First-principles data

1. hydroxylated m-HfO$_2$(001) at a bridging OH coverage of 7.6 nm⁻², Hf atom (in ClHf; bonded to Cl, and to 4 O of the surface) of the adsorbed product of the step O-H* + (O)2HfCl2* → (O)3HfCl* + HCl (earlier: HfCl4 binds at O-H and loses Cl as HCl, then the grafted group loses Cl as HCl to another O-H), adsorption density 0.95 nm⁻²: r2SCAN on r2SCAN+rVV10 geometries (remark: the product may have lower forms) ground-state Bader charge of Hf 2.49 e, Bader charge of Hf with the core hole (hole charge included) 2.60 e, Bader electrons gained by the adsorbate upon core-hole creation (overestimates the charge transfer) 0.65